First-principles data

When monoclinic Ga<sub>3</sub>CoY<sub>2</sub> in Cm, no. 8 is calculated with r2SCAN, the shear modulus is 54.3 GPa, the Young's modulus (Y) is 133 GPa, the Poisson's ratio is 0.22, the density is 6.33 g/cm³, the modulus of hydrostatic compression is 78.8 GPa and the A<sub>U</sub> is 0.23.

We ran r2SCAN+rVV10 on rhombohedral Ba<sub>2</sub>TeSe in R-3m, no. 166 and found that its shear modulus is 20.9 GPa, its Young's modulus (Y) is 52.5 GPa, its Poisson's ratio is 0.26, its density is 5.06 g/cm³, its modulus of hydrostatic compression is 36.2 GPa and its A<sub>U</sub> is 1.3.

When monoclinic HfZn<sub>2</sub>O<sub>4</sub> in C2/m, no. 12 is calculated with r2SCAN, the shear modulus is 48.6 GPa, the Young's modulus (Y) is 127 GPa, the Poisson's ratio is 0.31, the density is 6.96 g/cm³, the modulus of hydrostatic compression is 81.7 GPa and the A<sub>U</sub> is 2.8.

We ran r2SCAN+U on rhombohedral MnCrTiP<sub>3</sub>O<sub>12</sub> in R3c, no. 161 and found that its shear modulus is 67.1 GPa, its Young's modulus (Y) is 175 GPa, its Poisson's ratio is 0.30, its density is 3.32 g/cm³, its modulus of hydrostatic compression is 146 GPa and its A<sub>U</sub> is 0.03.

We ran r2SCAN on tetragonal Ir<sub>5</sub>FeSc<sub>2</sub>B<sub>2</sub> in P4/mbm, no. 127 and found that its shear modulus is 117 GPa, its Young's modulus (Y) is 304 GPa, its Poisson's ratio is 0.30, its density is 14.1 g/cm³, its modulus of hydrostatic compression is 251 GPa and its A<sub>U</sub> is 0.25.

We ran r2SCAN on LaMg5Ir2 in Immm and found that its shear modulus is 32.8 GPa, its Young's modulus (Y) is 84.9 GPa, its Poisson's ratio is 0.29, its density is 6.31 g/cm³, its modulus of hydrostatic compression is 68.1 GPa and its A<sub>U</sub> is 0.81.

When orthorhombic SrSi in Cmcm, no. 63 is calculated with r2SCAN, the shear modulus is 34.5 GPa, the Young's modulus (Y) is 82.5 GPa, the Poisson's ratio is 0.20, the density is 3.45 g/cm³, the modulus of hydrostatic compression is 44.5 GPa and the A<sub>U</sub> is 0.20. Experimentally, SrSi (CrB type (CaSi isotype), Cmcm) has a density of 3.47 g/cm³ (single crystal, X-ray density).

We ran r2SCAN+rVV10 on TlSe-type GaInTe<sub>2</sub> and found that its shear modulus is 16.7 GPa, its Young's modulus (Y) is 41.1 GPa, its Poisson's ratio is 0.23, its density is 6.12 g/cm³, its modulus of hydrostatic compression is 24.2 GPa and its A<sub>U</sub> is 0.40.

We ran r2SCAN on hexagonal Ga<sub>2</sub>NiZr<sub>6</sub> in P-62m, no. 189 and found that its shear modulus is 54.4 GPa, its Young's modulus (Y) is 141 GPa, its Poisson's ratio is 0.29, its density is 6.90 g/cm³, its modulus of hydrostatic compression is 114 GPa and its A<sub>U</sub> is 0.01.

We ran r2SCAN on tetragonal IrRh<sub>4</sub>Nb<sub>5</sub> in P4/mmm, no. 123 and found that its shear modulus is 86.7 GPa, its Young's modulus (Y) is 233 GPa, its Poisson's ratio is 0.34, its density is 11.3 g/cm³, its modulus of hydrostatic compression is 244 GPa and its A<sub>U</sub> is 1.5.

We ran r2SCAN on trigonal IrScBaO<sub>6</sub> in P312, no. 149 and found that its shear modulus is 30.3 GPa, its Young's modulus (Y) is 81.2 GPa, its Poisson's ratio is 0.34, its density is 5.56 g/cm³, its modulus of hydrostatic compression is 78.8 GPa and its A<sub>U</sub> is 1.3.

We ran r2SCAN on YZr3N4 in Pm-3m and found that its shear modulus is 161 GPa, its Young's modulus (Y) is 395 GPa, its Poisson's ratio is 0.22, its density is 6.90 g/cm³, its modulus of hydrostatic compression is 238 GPa and its A<sub>U</sub> is 0.12.

We ran r2SCAN on hexagonal GaInZn<sub>4</sub>O<sub>7</sub> in P6<sub>3</sub>/mmc, no. 194 and found that its shear modulus is 53.0 GPa, its Young's modulus (Y) is 144 GPa, its Poisson's ratio is 0.35, its density is 6.06 g/cm³, its modulus of hydrostatic compression is 164 GPa and its A<sub>U</sub> is 0.15.

When tetragonal AuFeZr<sub>2</sub> in P4/mmm, no. 123 is calculated with r2SCAN, the shear modulus is 26.8 GPa, the Young's modulus (Y) is 75.2 GPa, the Poisson's ratio is 0.40, the density is 9.82 g/cm³, the modulus of hydrostatic compression is 128 GPa and the A<sub>U</sub> is 0.39.

We ran r2SCAN on trigonal K<sub>2</sub>TeO<sub>3</sub> in P-3, no. 147 and found that its shear modulus is 14.9 GPa, its Young's modulus (Y) is 37.9 GPa, its Poisson's ratio is 0.27, its density is 3.49 g/cm³, its modulus of hydrostatic compression is 26.8 GPa and its A<sub>U</sub> is 0.36.

When monoclinic AuPd<sub>2</sub>AgO<sub>4</sub> in P2/m, no. 10 is calculated with r2SCAN, the shear modulus is 39.3 GPa, the Young's modulus (Y) is 108 GPa, the Poisson's ratio is 0.38, the density is 9.15 g/cm³, the modulus of hydrostatic compression is 137 GPa and the A<sub>U</sub> is 1.7.